According to TASK on r2SCAN geometries, diamond (Fd-3m structure) in which thallium substitutes for 1.56% of the carbon atoms (2.8×10²¹ impurities per cubic centimeter) (periodically repeated neutral dopants, lattice constants fixed at the undoped r2SCAN values, no SOC) (remark: not checked against measurements; the valence band edge is ill-defined) has a theoretical mean energy of the majority-spin Tl p level in the gap (above the valence band edge) of 0.35 eV, a theoretical bottom of the majority-spin Tl p level in the gap (above the valence band edge) of 0.04 eV, a theoretical top of the majority-spin Tl p level in the gap (above the valence band edge) of 0.80 eV, a filling of the majority-spin Tl p level in the gap of 100 % and a share on Tl of the majority-spin Tl p level in the gap of 27 %.